Within HSE06, Se_S (site 2 of 3) in a sheet of ordered WS1.5Te0.5 (4.17% Se-doped) is found to have a theoretical maximum gap around the Fermi energy of 2.102 eV and a theoretical highest occupied to lowest unoccupied eigenvalue gap of 2.102 eV. Within LDA, Mo_Ta in cubic TaCoSi (F-43m) (1 out of 8) (remark: doubtful: it includes the strain energy of another functional's geometry) is found to have a substitution energy of 1.4 eV. Within PET-OMat-S (machine-learned potential), orthorhombic CuAg3TiTe4 (I222) is found to have a cell volume per atom of 29 Å³ per atom. LaMnIn5 (P4/mmm) was studied in r2SCAN, where its a-axis lattice constant equals 4.789 Å and its c-axis lattice parameter equals 7.710 Å. Neutral Va_V in tetragonal VCo4Al5 (P4/mmm) (pure-element reservoirs, 40-atom supercell) was studied in HSE06 (remark: doubtful: it includes the strain energy of another functional's geometry), where its formation energy equals 1.5 eV. Within PET-MAD-S 1.6 (machine-learned potential), neutral v_Mo (site 1 of 2) in trigonal Ta3Nb2Mo2P7 (P3m1) (pure-element reservoirs, 42-atom supercell) is found to have a formation energy of 2.0 eV. Within rev-vdW-DF2, RbKSe5 (Cm) is found to have a reciprocal of the direction-averaged inverse hole effective mass of 0.527 m0. As measured, VSi2 (P6222) has a work function of 3.2 eV (298 K). Within r2SCAN, the (11-20) surface of C40 VSi2 (P6222) (7.5 Å film) is found to have a work function of 4.4 eV.